Computed values

formula & symmetry & functional & theoretical energy band gap [eV] \\
\hline
V$_{2}$NbBi$_{2}$Cs$_{3}$O$_{12}$ & C2/c, no. 15 & DFT (r2SCAN) & 3.5 \\